Simulation summary

| Crystal | Space group | System | Theory | Remark | Result |
|---|---|---|---|---|---|
| CdGaSbTe | R3m, #160 | (0001) biaxial strain, ε = +0.75% | SevenNet-0 (machine-learned potential) | without LO-TO splitting | highest phonon wavenumber at q = 0 (without LO–TO splitting) 160 cm⁻¹ |
| Ag4Al | Immm, #71 | - | r2SCAN | without LO-TO splitting | highest phonon wavenumber at q = 0 (without LO–TO splitting) 210 cm⁻¹ |
| LaMg2Zn2 | C2/m | - | LDA | - | atomic volume 22.0 Å3/atom |
| Sr2CdI6 | P-31m, #162 | external pressure of 4.5 GPa | PBEsol+D3(BJ) | - | calculated E_g^dir 1.950 eV |
| Ge3Sb2SeTe5 | R3m, #160 | - | optB88-vdW | doubtful: it includes the strain energy of another functional's geometry | formation energy per atom -0.10 eV/atom |
| CsRbHCl | R3m | +0.8% biaxial strain in the (0001) plane | LDA | - | calculated E_g^dir 3.353 eV |
| HfTiIn | P4/nmm, #129 | constrained to the HfZrIn lattice | HSE06 | - | lowest ω_opt(Γ) (< 0 if imaginary) -108.2 cm⁻¹ |
| Fe7Pt | Im-3m | on the lattice of Fe7Ni | HSE06 | - | calculated E_gap 0.00 eV |
| Zr3Ti3Sn2P | P-62m, #189 | - | vdW-DF-cx | - | DOS within ~0.2 eV of E_F 0.401 states/eV per atom |
| Ta2NbV3Mn6 | Cmmm, #65 | (010) biaxial strain, ε = +3% | PBEsol | without LO-TO splitting | highest phonon wavenumber at q = 0 (without LO–TO splitting) 323 cm⁻¹ |
| Zn2SnTe2Se2 | P2, #3 | external pressure of 6 GPa | HSE06 | - | calculated E_g^dir 0.484 eV |
| Al7P5Sb2 | R3m, #160 | - | HISS | - | electron effective mass 0.32 m₀ |
| Na2TaBiO6 | R3, #146 | - | DD-RSH-CAM | - | calculated E_gap 4.01 eV |
| PtCu4 | I4/m, #87 | - | r2SCAN+rVV10 | - | DOS within ~0.2 eV of E_F 0.306 states/eV per atom |
| ReAlB4 | P6/mmm | - | PBEsol | without LO-TO splitting | highest phonon wavenumber at q = 0 (without LO–TO splitting) 865 cm⁻¹ |
| GaSiTe3 | C2/m | - | r2SCAN+rVV10 | - | avg. NN distance at the Ga site (6 neighbors) 2.861 Å |
| Pb3S2Se | I4/mmm, #139 | - | PBEsol | - | arithmetic mean of the Voigt and Reuss shear moduli 31.70 GPa; Hill-averaged Young's modulus 80.37 GPa; c11 98.45 GPa; c12 60.14 GPa; c13 14.32 GPa |
| MgLa2SnO6 | R-3, #148 | +0.8% uniaxial strain parallel to [0001] | HISS | - | lowest ω_opt(Γ) (< 0 if imaginary) -49.08 cm⁻¹ |
| LaY3Se8 | Cm | - | PET-OMAD-S+D3(BJ) (machine-learned potential) | - | arithmetic mean of the Voigt and Reuss shear moduli 17.21 GPa; Hill-averaged Young's modulus 47.05 GPa; frequency of the highest optical mode at Γ in the computed cell 275.8 cm⁻¹; Poisson's ratio (Hill) 0.367; longitudinal wave speed c_L in a polycrystal 3.804 km/s; shear sound speed (polycrystalline) 1.745 km/s |
| Ba2CuAuO4 | C2/m | - | SCAN+rVV10 | doubtful | electron effective mass 1.77 m₀ |
| W2IrNi | P4/mmm | - | MS-PBEl | - | atomic volume 13.9 Å3/atom |
| V3GaO8 | Cm, #8 | -3.6% uniaxial strain parallel to [010] | HSE06 | - | atomic volume 11.5 Å3/atom |
| Rb2KWS4 | I-42m, #121 | - | HSE06 | - | DOS within ~0.4 eV of E_F 0.519 states/eV per atom; frequency of the highest optical mode at Γ in the computed cell 438.7 cm⁻¹ |
| CuPN2 | I-42d | +1.5% uniaxial strain along [110] | r2SCAN | - | E_strained − E_unstrained 1.584 meV per atom; uniaxial tensile stress (negative in compression) 3.809 GPa |